According to transition-state theory on rev-vdW-DF2//r2SCAN+rVV10, tricarbonyl(1,3-cyclohexadiene)ruthenium adsorbed on a full inhibitor layer of trimethoxy(propyl)silane (bound by Si(nPr)(OMe)3 + H* → SiC5H13O2* + CH4O; 2.8 per nm²), less one molecule per cell, on amorphous SiO₂ film surface with an areal OH density of 4.1/nm² (1.45 nm² surface unit cell) (remark: not checked against measurements; one patch of a glass that a learned potential made; the slab has a lower form; with estimated vibrations) has a Arrhenius activation energy of molecular desorption (250 °C) of 0.55 eV, a log10 of the rate constant of molecular desorption in s⁻¹ (150 °C) of 11.5 and a log10 of the rate constant of molecular desorption in s⁻¹ (250 °C) of 12.8.